Calculated properties

| compound | case | theory | remark | difference in vacancy-mediated diffusion activation energy from Cu self-diffusion, taken as barrier difference less vacancy binding energy [eV] |
|---|---|---|---|---|
| Cu-site Zn in amorphous Cu50Zr50 | averaged over sites | PBEsol on r²SCAN geometries | the same calculation in r2SCAN missed its lab check; a learned potential made the glass; some hops end in hardly any well; only 1 site gave a value; sites were chosen for an easy hop of the host's atom | -0.26 |